Calculated properties

PBEsol (partly with r²SCAN force constants) + T-matrix and Boltzmann transport run on zinc-blende AlAs in F-43m, Ru on Al's site, charge +1, no free-carrier scattering, 1e20 defects/cm³ (remark: the same calculation in r2SCAN missed its lab check on dopants that give free carriers; the defect's scattering is probably a little low) finished: relative decrease in lattice thermal conductivity κL at room temperature = 48 %, 300 K thermal resistivity rise due to defects = 13 m K/kW
HSE06 on r²SCAN+rVV10 geometries run on Pbca HfO2 with 6.25% Mo on the cation sublattice and 3.12% of the cation sites left vacant for charge compensation, zero external stress, random alloy modelled by one Hf29Mo2O64 SQS (remark: not checked against measurements) finished: relative energy (polar Pca2_1 phase = 0) = -3.5 meV per formula unit